DFT results

Compound; Symmetry; Functional; Result
Fe1 Pt4 Zn3; Pmma, No. 51; r²SCAN with spin–orbit coupling; "MAE per unit volume 0.48 MJ/m³; MAE 0.34 meV per magnetic atom; magnetocrystalline anisotropy field μ₀H_A 3.1 T; magnetic hardness parameter √(K/(μ₀M_s²)) 1.99; BH_max limit 30 kJ/m³"
MgVNi14; P4/mmm; r²SCAN with spin–orbit coupling; "MAE per unit volume 0.39 MJ/m³; MAE 0.032 meV per magnetic atom; magnetocrystalline anisotropy field μ₀H_A 2.0 T; magnetic hardness parameter √(K/(μ₀M_s²)) 1.46; BH_max limit 46 kJ/m³"
Au1 Fe1 Sc2; P4/mmm, No. 123; r²SCAN with spin–orbit coupling; "MAE per unit volume 3.46 MJ/m³; MAE 1.5 meV per magnetic atom"
MgTi2Co2; P4/mbm; r²SCAN with spin–orbit coupling; "MAE per unit volume 0.21 MJ/m³; MAE 0.046 meV per magnetic atom"
Fe7 Ni3; C2/m, No. 12; r²SCAN with spin–orbit coupling; "MAE per unit volume 0.63 MJ/m³; MAE 0.046 meV per magnetic atom; magnetocrystalline anisotropy field μ₀H_A 0.72 T; magnetic hardness parameter √(K/(μ₀M_s²)) 0.40; BH_max limit 858 kJ/m³"
Co3 W1; I4/mmm, No. 139; r²SCAN with spin–orbit coupling; "MAE per unit volume 3.49 MJ/m³; MAE 0.33 meV per magnetic atom; magnetocrystalline anisotropy field μ₀H_A 16 T; magnetic hardness parameter √(K/(μ₀M_s²)) 3.75; BH_max limit 62 kJ/m³"
C2 Cr1 Y1; P6_3/mmc, No. 194; r²SCAN with spin–orbit coupling; "MAE per unit volume 0.0097 MJ/m³; MAE 0.0029 meV per magnetic atom"
Ga3 Mn2 Ti3; P-62m, No. 189; r²SCAN with spin–orbit coupling; "MAE per unit volume -0.099 MJ/m³; MAE -0.038 meV per magnetic atom"